DFT results

Calculations on a surface Hf atom (bonded to 6 O, and to F of the adsorbate; 1.3 Å below the adsorbate-free surface's top heavy atom) beside reacted CF2 (split into CF (on Hf and O) and F (on Hf)) on bare monoclinic HfO2(-111) (coverage 0.76 per nm²) with PBEsol ΔSCF on r2SCAN+rVV10 geometries (remark: its lab check passed, but had no case like this; other products may be lower; less sure for a transition metal in a compound) yield a hafnium 4f7/2 core-electron binding energy shift (ΔCEBE) from the same level in the substrate of -0.12 eV.